Relaxed structures from a DFT study of atomic Cl adsorbed on Co/Si-terminated CoSi(100) precovered with 2.6 acac per nm²

They can include metastable forms and reference structures, such as a clean host or a free molecule. Learned potentials proposed many of the starting structures, and made any amorphous part.

A slab (C20ClCo64H28O8Si64), relaxed in rev-vdW-DF2 with the first 64 atoms held:
185
Lattice="12.4992 0 0 0 12.4992 0 0 0 25" pbc="T T F"
Co 0 2.219 6
Co 6.25 2.219 6
Co 3.125 5.344 6
Co 9.374 5.344 6
Co 0 8.469 6
Co 6.25 8.469 6
Co 3.125 11.594 6
Co 9.374 11.594 6
Si 0.983 0 6.055
Si 7.232 0 6.055
Si 4.107 3.125 6.055
Si 10.357 3.125 6.055
Si 0.983 6.25 6.055
Si 7.232 6.25 6.055
Si 4.107 9.374 6.055
Si 10.357 9.374 6.055
Si 4.687 0.58 6.874
Si 10.937 0.58 6.874
Co 2.468 1.562 6.929
Co 8.718 1.562 6.929
Si 1.562 3.704 6.874
Si 7.812 3.704 6.874
Co 5.593 4.687 6.929
Co 11.842 4.687 6.929
Si 4.687 6.829 6.874
Si 10.937 6.829 6.874
Co 2.468 7.812 6.929
Co 8.718 7.812 6.929
Si 1.562 9.954 6.874
Si 7.812 9.954 6.874
Co 5.593 10.937 6.929
Co 11.842 10.937 6.929
Co 4.687 2.468 8.21
Co 10.937 2.468 8.21
Co 1.562 5.593 8.21
Co 7.812 5.593 8.21
Co 4.687 8.718 8.21
Co 10.937 8.718 8.21
Co 1.562 11.842 8.21
Co 7.812 11.842 8.21
Si 0.58 1.562 8.264
Si 6.829 1.562 8.264
Si 3.704 4.687 8.264
Si 9.954 4.687 8.264
Si 0.58 7.812 8.264
Si 6.829 7.812 8.264
Si 3.704 10.937 8.264
Si 9.954 10.937 8.264
Co 5.344 0 9.139
Co 11.594 0 9.139
Si 3.125 0.983 9.084
Si 9.374 0.983 9.084
Co 2.219 3.125 9.139
Co 8.469 3.125 9.139
Si 0 4.107 9.084
Si 6.25 4.107 9.084
Co 5.344 6.25 9.139
Co 11.594 6.25 9.139
Si 3.125 7.232 9.084
Si 9.374 7.232 9.084
Co 2.219 9.374 9.139
Co 8.469 9.374 9.139
Si 0 10.357 9.084
Si 6.25 10.357 9.084
Co 0.018 2.235 10.413
Co 6.26 2.224 10.414
Co 3.131 5.344 10.409
Co 9.387 5.343 10.418
Co 0.017 8.48 10.413
Co 6.268 8.486 10.421
Co 3.151 11.595 10.425
Co 9.368 11.584 10.434
Si 4.108 3.125 10.478
Si 10.358 3.129 10.481
Si 0.977 6.243 10.499
Si 7.227 6.251 10.488
Si 4.108 9.376 10.492
Si 10.36 9.371 10.492
Si 0.991 12.483 10.491
Si 7.226 12.463 10.547
Si 4.717 0.565 11.31
Si 10.96 0.552 11.308
Co 2.497 1.504 11.322
Si 1.587 3.685 11.309
Si 7.812 3.7 11.277
Co 5.599 4.671 11.326
Si 4.69 6.78 11.328
Si 10.95 6.809 11.317
Co 2.466 7.772 11.305
Co 8.726 7.771 11.293
Si 1.567 9.945 11.288
Si 7.828 9.949 11.302
Co 11.861 10.917 11.34
Co 8.726 1.48 11.36
Co 11.86 4.679 11.375
Co 5.621 10.907 11.393
Co 10.975 2.484 12.542
Co 4.699 8.656 12.548
Co 4.723 2.508 12.57
Co 1.598 5.608 12.602
Co 7.839 5.624 12.599
Co 10.973 8.695 12.567
Co 1.623 11.846 12.61
Si 0.572 1.554 12.744
Si 6.809 1.633 12.744
Si 3.697 4.666 12.804
Si 9.967 4.704 12.787
Si 10.018 10.903 12.836
Co 7.849 11.795 12.822
Si 6.827 7.74 12.856
Si 0.593 7.785 12.877
Si 3.75 10.941 12.877
Co 8.494 3.101 13.295
Co 2.243 9.336 13.325
Co 8.486 9.283 13.333
Co 2.253 3.007 13.381
Si 3.287 0.908 13.519
Si 9.539 0.96 13.513
Co 5.351 6.056 13.534
Co 11.545 6.168 13.538
Si 6.318 10.103 13.524
Co 11.65 12.408 13.465
Co 5.395 12.476 13.491
Si 0.194 4.005 13.61
Si 6.398 4.033 13.612
Si 3.172 7.235 13.575
Si 9.435 7.182 13.554
Si 0.104 10.254 13.592
C 7.958 12.234 14.934
O 8.769 0.914 15.038
C 11.258 5.044 15.239
O 5.899 10.22 15.185
C 6.546 0.052 15.259
O 12.314 4.122 15.287
C 4.266 5.96 15.296
O 3.344 7.016 15.279
O 12.295 10.025 15.312
O 11.638 0.309 15.363
H 9.864 3.399 15.391
O 9.379 7.342 15.415
C 5.552 11.558 15.415
Cl 2.426 1.771 15.453
O 6.575 4.08 15.545
C 5.675 6.295 15.523
H 2.648 4.569 15.55
C 11.579 6.432 15.601
H 9.698 11.114 15.575
H 6.379 1.029 15.728
H 9.118 4.996 15.7
H 2.394 9.272 15.704
H 8.167 10.174 15.706
C 10.022 4.398 15.829
C 8.626 11.17 15.808
H 5.872 7.311 15.887
H 4.229 3.868 15.977
C 3.631 4.783 15.99
H 0.069 6.592 16.041
C 10.537 7.304 16.02
H 3.495 11.296 16.029
C 6.472 5.239 16.089
C 0.678 10.402 16.248
C 4.442 11.695 16.413
C 12.234 0.208 16.465
C 1.714 9.383 16.581
H 4.291 0.245 16.696
H 1.272 8.388 16.728
C 0.61 11.629 16.846
H 10.214 4.251 16.909
H 10.528 9.258 16.869
H 8.526 11.481 16.868
H 12.257 2.287 16.953
H 3.455 5.089 17.039
C 10.664 8.214 17.193
H 7.782 6.359 17.34
H 4.718 11.116 17.314
C 11.997 1.333 17.439
C 7.151 5.457 17.403
H 2.328 9.658 17.447
H 10.92 1.371 17.669
H 7.754 4.591 17.694
H 11.629 8.107 17.7
H 1.266 11.811 17.699
H 9.852 7.987 17.905
H 6.387 5.658 18.173
H 0.066 1.214 18.369

A slab (C20ClCo64H28O8Si64), relaxed in rev-vdW-DF2 with the first 64 atoms held:
185
Lattice="12.4992 0 0 0 12.4992 0 0 0 25" pbc="T T F"
Co 0 2.219 6
Co 6.25 2.219 6
Co 3.125 5.344 6
Co 9.374 5.344 6
Co 0 8.469 6
Co 6.25 8.469 6
Co 3.125 11.594 6
Co 9.374 11.594 6
Si 0.983 0 6.055
Si 7.232 0 6.055
Si 4.107 3.125 6.055
Si 10.357 3.125 6.055
Si 0.983 6.25 6.055
Si 7.232 6.25 6.055
Si 4.107 9.374 6.055
Si 10.357 9.374 6.055
Si 4.687 0.58 6.874
Si 10.937 0.58 6.874
Co 2.468 1.562 6.929
Co 8.718 1.562 6.929
Si 1.562 3.704 6.874
Si 7.812 3.704 6.874
Co 5.593 4.687 6.929
Co 11.842 4.687 6.929
Si 4.687 6.829 6.874
Si 10.937 6.829 6.874
Co 2.468 7.812 6.929
Co 8.718 7.812 6.929
Si 1.562 9.954 6.874
Si 7.812 9.954 6.874
Co 5.593 10.937 6.929
Co 11.842 10.937 6.929
Co 4.687 2.468 8.21
Co 10.937 2.468 8.21
Co 1.562 5.593 8.21
Co 7.812 5.593 8.21
Co 4.687 8.718 8.21
Co 10.937 8.718 8.21
Co 1.562 11.842 8.21
Co 7.812 11.842 8.21
Si 0.58 1.562 8.264
Si 6.829 1.562 8.264
Si 3.704 4.687 8.264
Si 9.954 4.687 8.264
Si 0.58 7.812 8.264
Si 6.829 7.812 8.264
Si 3.704 10.937 8.264
Si 9.954 10.937 8.264
Co 5.344 0 9.139
Co 11.594 0 9.139
Si 3.125 0.983 9.084
Si 9.374 0.983 9.084
Co 2.219 3.125 9.139
Co 8.469 3.125 9.139
Si 0 4.107 9.084
Si 6.25 4.107 9.084
Co 5.344 6.25 9.139
Co 11.594 6.25 9.139
Si 3.125 7.232 9.084
Si 9.374 7.232 9.084
Co 2.219 9.374 9.139
Co 8.469 9.374 9.139
Si 0 10.357 9.084
Si 6.25 10.357 9.084
Co 0.001 2.213 10.421
Co 6.271 2.223 10.414
Co 3.143 5.363 10.415
Co 9.391 5.354 10.416
Co 0.022 8.467 10.423
Co 6.244 8.458 10.431
Co 3.135 11.606 10.41
Co 9.397 11.616 10.412
Si 0.98 0.006 10.479
Si 7.239 0.009 10.476
Si 4.102 3.125 10.484
Si 10.352 3.116 10.517
Si 7.238 6.245 10.496
Si 0.979 6.253 10.489
Si 4.099 9.339 10.543
Si 10.364 9.352 10.491
Si 4.702 0.574 11.263
Si 10.963 0.568 11.323
Si 1.56 3.664 11.309
Si 7.83 3.692 11.323
Co 5.605 4.648 11.287
Co 11.84 4.641 11.311
Si 4.703 6.83 11.295
Si 10.94 6.806 11.302
Co 8.739 7.787 11.343
Si 1.584 9.937 11.302
Si 7.836 9.924 11.302
Co 11.858 10.879 11.321
Co 2.478 1.542 11.368
Co 8.742 1.562 11.385
Co 2.494 7.784 11.385
Co 5.601 10.851 11.35
Co 1.582 5.543 12.538
Co 1.585 11.864 12.549
Co 7.852 11.856 12.529
Co 4.729 2.496 12.579
Co 7.855 5.577 12.581
Co 10.996 8.708 12.61
Co 10.973 2.494 12.656
Si 9.943 10.932 12.733
Si 3.68 11.01 12.737
Si 0.573 1.534 12.823
Si 6.849 1.583 12.784
Si 3.72 4.628 12.837
Si 6.895 7.783 12.834
Co 4.722 8.677 12.818
Si 9.97 4.66 12.907
Si 0.623 7.809 12.873
Co 5.363 6.17 13.323
Co 11.629 6.189 13.342
Co 5.398 12.466 13.271
Co 11.613 12.386 13.401
Co 2.195 3.019 13.5
Si 6.293 4.063 13.543
Si 3.197 6.989 13.514
Co 8.526 9.284 13.452
Co 2.263 9.351 13.485
Si 0.15 10.276 13.506
Si 6.411 10.333 13.505
Si 3.338 0.907 13.59
Si 9.552 0.887 13.632
Co 8.394 3.054 13.558
Si 0.099 4.073 13.585
Si 9.493 7.139 13.637
C 4.824 9.117 14.931
O 5.64 10.29 15.031
C 8.035 1.914 15.238
O 2.769 7.105 15.177
C 3.41 9.44 15.247
O 3.023 1.013 15.279
O 9.088 0.987 15.29
C 2.025 1.999 15.283
O 8.456 9.744 15.32
H 6.607 0.289 15.353
O 6.175 4.22 15.388
O 9.148 6.908 15.355
C 2.41 8.448 15.392
Cl 11.67 11.052 15.431
C 2.447 3.389 15.479
O 0.277 4.369 15.487
H 0.568 0.473 15.619
C 8.362 3.298 15.624
H 6.556 7.986 15.573
H 5.879 1.882 15.734
H 5.022 7.059 15.709
H 3.24 10.421 15.708
C 6.786 1.274 15.819
H 3.475 3.548 15.823
C 5.485 8.053 15.809
H 12.419 2.096 15.939
C 0.813 1.466 16.002
C 7.306 4.158 16.038
C 1.455 4.279 16.001
H 9.335 3.443 16.104
H 0.378 8.099 16.055
H 11.559 6.084 16.211
C 9.858 7.326 16.407
C 1.302 8.591 16.394
C 8.929 9.655 16.48
H 1.085 9.647 16.593
H 6.992 1.082 16.888
H 7.418 6.086 16.929
H 5.391 8.369 16.867
H 8.984 11.737 16.947
C 10.791 6.311 16.97
C 9.725 8.566 16.969
H 1.096 1.34 17.064
C 7.378 5.03 17.244
C 1.749 5.057 17.239
H 10.277 5.356 17.155
H 2.764 5.476 17.181
H 1.619 8.118 17.341
H 1.026 5.862 17.396
C 8.619 10.803 17.404
H 7.524 10.894 17.486
H 6.453 4.902 17.828
H 8.245 4.803 17.873
H 11.277 6.656 17.891
H 10.256 8.739 17.906
H 1.718 4.365 18.1
H 9.054 10.672 18.402

A slab (C20ClCo64H28O8Si64), relaxed in rev-vdW-DF2 with the first 64 atoms held:
185
Lattice="12.4992 0 0 0 12.4992 0 0 0 25" pbc="T T F"
Co 0 2.219 6
Co 6.25 2.219 6
Co 3.125 5.344 6
Co 9.374 5.344 6
Co 0 8.469 6
Co 6.25 8.469 6
Co 3.125 11.594 6
Co 9.374 11.594 6
Si 0.983 0 6.055
Si 7.232 0 6.055
Si 4.107 3.125 6.055
Si 10.357 3.125 6.055
Si 0.983 6.25 6.055
Si 7.232 6.25 6.055
Si 4.107 9.374 6.055
Si 10.357 9.374 6.055
Si 4.687 0.58 6.874
Si 10.937 0.58 6.874
Co 2.468 1.562 6.929
Co 8.718 1.562 6.929
Si 1.562 3.704 6.874
Si 7.812 3.704 6.874
Co 5.593 4.687 6.929
Co 11.842 4.687 6.929
Si 4.687 6.829 6.874
Si 10.937 6.829 6.874
Co 2.468 7.812 6.929
Co 8.718 7.812 6.929
Si 1.562 9.954 6.874
Si 7.812 9.954 6.874
Co 5.593 10.937 6.929
Co 11.842 10.937 6.929
Co 4.687 2.468 8.21
Co 10.937 2.468 8.21
Co 1.562 5.593 8.21
Co 7.812 5.593 8.21
Co 4.687 8.718 8.21
Co 10.937 8.718 8.21
Co 1.562 11.842 8.21
Co 7.812 11.842 8.21
Si 0.58 1.562 8.264
Si 6.829 1.562 8.264
Si 3.704 4.687 8.264
Si 9.954 4.687 8.264
Si 0.58 7.812 8.264
Si 6.829 7.812 8.264
Si 3.704 10.937 8.264
Si 9.954 10.937 8.264
Co 5.344 0 9.139
Co 11.594 0 9.139
Si 3.125 0.983 9.084
Si 9.374 0.983 9.084
Co 2.219 3.125 9.139
Co 8.469 3.125 9.139
Si 0 4.107 9.084
Si 6.25 4.107 9.084
Co 5.344 6.25 9.139
Co 11.594 6.25 9.139
Si 3.125 7.232 9.084
Si 9.374 7.232 9.084
Co 2.219 9.374 9.139
Co 8.469 9.374 9.139
Si 0 10.357 9.084
Si 6.25 10.357 9.084
Co 0.001 2.213 10.421
Co 6.271 2.223 10.414
Co 3.143 5.363 10.415
Co 9.39 5.354 10.416
Co 0.022 8.467 10.423
Co 6.244 8.458 10.431
Co 3.135 11.606 10.41
Co 9.397 11.616 10.412
Si 0.98 0.006 10.479
Si 7.239 0.009 10.476
Si 4.102 3.126 10.484
Si 10.352 3.116 10.517
Si 7.239 6.246 10.496
Si 0.979 6.253 10.488
Si 4.099 9.339 10.543
Si 10.364 9.352 10.491
Si 4.702 0.574 11.263
Si 10.963 0.568 11.323
Si 1.559 3.664 11.309
Si 7.83 3.693 11.323
Co 5.605 4.648 11.287
Co 11.84 4.641 11.311
Si 4.703 6.83 11.295
Si 10.939 6.807 11.302
Co 8.739 7.788 11.343
Si 1.584 9.937 11.302
Si 7.836 9.924 11.302
Co 11.858 10.879 11.321
Co 2.478 1.542 11.368
Co 8.741 1.563 11.386
Co 2.494 7.784 11.385
Co 5.601 10.851 11.35
Co 1.582 5.543 12.537
Co 1.585 11.864 12.549
Co 7.852 11.855 12.53
Co 4.728 2.496 12.579
Co 7.856 5.577 12.582
Co 10.996 8.709 12.61
Co 10.973 2.494 12.656
Si 9.944 10.932 12.733
Si 3.681 11.01 12.737
Si 0.573 1.534 12.823
Si 6.849 1.584 12.784
Si 3.72 4.628 12.836
Si 6.896 7.783 12.835
Co 4.723 8.677 12.818
Si 9.97 4.661 12.907
Si 0.624 7.809 12.873
Co 5.362 6.17 13.322
Co 11.63 6.189 13.341
Co 5.398 12.466 13.272
Co 11.612 12.386 13.401
Co 2.193 3.019 13.499
Si 6.292 4.063 13.541
Si 3.197 6.99 13.515
Co 8.527 9.282 13.453
Co 2.263 9.351 13.485
Si 0.15 10.276 13.506
Si 6.411 10.333 13.505
Si 3.337 0.907 13.59
Si 9.551 0.888 13.633
Co 8.393 3.056 13.558
Si 0.098 4.074 13.584
Si 9.495 7.14 13.641
C 4.825 9.117 14.932
O 5.643 10.289 15.032
C 8.034 1.917 15.239
O 2.768 7.107 15.177
C 3.412 9.441 15.247
O 3.018 1.012 15.278
O 9.089 0.992 15.291
C 2.021 1.999 15.282
O 8.46 9.74 15.32
H 6.609 0.29 15.354
O 6.17 4.219 15.385
O 9.16 6.898 15.36
C 2.411 8.45 15.393
Cl 11.669 11.05 15.431
C 2.445 3.388 15.48
O 0.278 4.374 15.486
H 0.557 0.479 15.615
C 8.358 3.302 15.625
H 6.557 7.984 15.574
H 5.878 1.881 15.735
H 5.021 7.059 15.71
H 3.242 10.422 15.707
C 6.786 1.275 15.82
H 3.473 3.545 15.825
C 5.486 8.051 15.81
H 12.418 2.103 15.944
C 0.809 1.468 16.002
C 7.299 4.16 16.038
C 1.456 4.283 15.999
H 9.331 3.449 16.106
H 0.379 8.102 16.057
H 11.548 6.058 16.248
C 9.859 7.321 16.418
C 1.304 8.594 16.395
C 8.931 9.653 16.481
H 1.086 9.65 16.592
H 6.993 1.083 16.889
H 7.437 6.088 16.923
H 5.391 8.368 16.868
H 8.988 11.736 16.945
C 10.779 6.304 16.999
C 9.724 8.564 16.974
H 1.095 1.336 17.062
C 7.366 5.035 17.241
C 1.753 5.066 17.233
H 10.253 5.358 17.195
H 2.771 5.477 17.176
H 1.622 8.122 17.342
H 1.036 5.876 17.386
C 8.62 10.803 17.402
H 7.524 10.896 17.48
H 6.426 4.931 17.805
H 8.214 4.792 17.89
H 11.263 6.656 17.919
H 10.248 8.737 17.915
H 1.716 4.378 18.097
H 9.052 10.673 18.402

A slab (C20Co64H28O8Si64), relaxed in rev-vdW-DF2 with the first 64 atoms held:
184
Lattice="12.4992 0 0 0 12.4992 0 0 0 25" pbc="T T F"
Co 0 2.219 6
Co 6.25 2.219 6
Co 3.125 5.344 6
Co 9.374 5.344 6
Co 0 8.469 6
Co 6.25 8.469 6
Co 3.125 11.594 6
Co 9.374 11.594 6
Si 0.983 0 6.055
Si 7.232 0 6.055
Si 4.107 3.125 6.055
Si 10.357 3.125 6.055
Si 0.983 6.25 6.055
Si 7.232 6.25 6.055
Si 4.107 9.374 6.055
Si 10.357 9.374 6.055
Si 4.687 0.58 6.874
Si 10.937 0.58 6.874
Co 2.468 1.562 6.929
Co 8.718 1.562 6.929
Si 1.562 3.704 6.874
Si 7.812 3.704 6.874
Co 5.593 4.687 6.929
Co 11.842 4.687 6.929
Si 4.687 6.829 6.874
Si 10.937 6.829 6.874
Co 2.468 7.812 6.929
Co 8.718 7.812 6.929
Si 1.562 9.954 6.874
Si 7.812 9.954 6.874
Co 5.593 10.937 6.929
Co 11.842 10.937 6.929
Co 4.687 2.468 8.21
Co 10.937 2.468 8.21
Co 1.562 5.593 8.21
Co 7.812 5.593 8.21
Co 4.687 8.718 8.21
Co 10.937 8.718 8.21
Co 1.562 11.842 8.21
Co 7.812 11.842 8.21
Si 0.58 1.562 8.264
Si 6.829 1.562 8.264
Si 3.704 4.687 8.264
Si 9.954 4.687 8.264
Si 0.58 7.812 8.264
Si 6.829 7.812 8.264
Si 3.704 10.937 8.264
Si 9.954 10.937 8.264
Co 5.344 0 9.139
Co 11.594 0 9.139
Si 3.125 0.983 9.084
Si 9.374 0.983 9.084
Co 2.219 3.125 9.139
Co 8.469 3.125 9.139
Si 0 4.107 9.084
Si 6.25 4.107 9.084
Co 5.344 6.25 9.139
Co 11.594 6.25 9.139
Si 3.125 7.232 9.084
Si 9.374 7.232 9.084
Co 2.219 9.374 9.139
Co 8.469 9.374 9.139
Si 0 10.357 9.084
Si 6.25 10.357 9.084
Co 0.021 2.233 10.418
Co 6.263 2.222 10.414
Co 3.137 5.349 10.402
Co 9.388 5.341 10.419
Co 0.016 8.481 10.414
Co 6.266 8.486 10.425
Co 3.147 11.59 10.425
Co 9.367 11.584 10.433
Si 4.114 3.128 10.47
Si 10.36 3.123 10.486
Si 0.974 6.251 10.492
Si 7.23 6.254 10.492
Si 4.108 9.376 10.502
Si 10.356 9.372 10.491
Si 0.985 12.488 10.495
Si 7.224 12.461 10.55
Si 4.705 0.573 11.309
Si 10.969 0.553 11.313
Co 2.487 1.522 11.294
Si 1.575 3.685 11.288
Si 7.819 3.702 11.275
Co 5.612 4.675 11.314
Si 4.699 6.788 11.328
Si 10.946 6.809 11.315
Co 2.467 7.774 11.311
Co 8.722 7.775 11.297
Si 1.57 9.944 11.289
Si 7.823 9.951 11.308
Co 11.854 10.916 11.339
Co 8.731 1.477 11.363
Co 11.855 4.676 11.374
Co 5.615 10.912 11.405
Co 4.731 2.526 12.569
Co 10.989 2.479 12.551
Co 1.598 5.584 12.574
Co 7.843 5.626 12.61
Co 4.696 8.651 12.571
Co 10.968 8.694 12.566
Co 1.612 11.843 12.61
Si 6.815 1.637 12.734
Si 3.716 4.69 12.747
Si 0.611 1.557 12.835
Si 9.969 4.704 12.79
Si 10.007 10.904 12.838
Co 7.837 11.799 12.834
Si 6.824 7.736 12.882
Si 0.59 7.782 12.864
Si 3.743 10.944 12.871
Co 8.503 3.098 13.291
Co 2.241 9.328 13.344
Co 8.476 9.287 13.344
Si 3.236 0.95 13.439
Co 2.279 3.051 13.366
Co 5.367 0.021 13.497
Si 9.547 0.955 13.515
Co 5.343 6.045 13.544
Co 11.55 6.169 13.531
Si 6.309 10.104 13.544
Co 11.648 12.408 13.466
Si 0.191 3.994 13.594
Si 6.409 4.026 13.61
Si 3.155 7.215 13.576
Si 9.436 7.186 13.561
Si 0.087 10.244 13.569
C 7.957 12.252 14.938
O 8.782 0.924 15.041
C 6.547 0.094 15.245
C 11.281 5.052 15.235
C 4.189 5.793 15.236
O 5.856 10.273 15.197
O 12.341 4.129 15.277
H 2.641 4.277 15.309
O 3.23 6.82 15.257
O 12.308 10.067 15.307
O 11.697 0.338 15.37
H 9.896 3.403 15.404
O 9.405 7.353 15.424
C 5.526 11.624 15.389
O 6.564 4.02 15.527
H 2.455 9.322 15.477
C 5.561 6.187 15.574
C 11.607 6.439 15.592
H 9.68 11.122 15.595
H 6.395 1.081 15.698
H 9.144 4.998 15.703
H 8.14 10.194 15.721
H 4.248 3.673 15.841
C 10.051 4.405 15.835
C 3.579 4.54 15.838
C 8.607 11.187 15.822
H 0.102 6.598 16.021
H 5.681 7.194 15.991
C 10.571 7.316 16.015
H 3.457 11.4 15.964
C 6.423 5.17 16.096
C 0.77 10.426 16.166
C 4.39 11.827 16.349
C 12.385 0.249 16.422
C 1.819 9.396 16.403
H 4.23 0.399 16.54
H 1.392 8.394 16.537
C 0.774 11.664 16.751
H 0.084 2.331 16.875
H 10.246 4.268 16.915
H 3.284 4.785 16.875
H 10.548 9.273 16.86
H 8.504 11.504 16.879
C 10.718 8.234 17.18
H 2.496 9.638 17.232
H 7.776 6.309 17.278
H 4.631 11.327 17.306
C 12.264 1.404 17.382
C 7.149 5.407 17.381
H 11.201 1.539 17.635
H 1.488 11.84 17.557
H 7.772 4.548 17.653
H 11.704 8.149 17.651
H 9.94 7.988 17.923
H 6.422 5.615 18.182
H 0.345 1.254 18.302
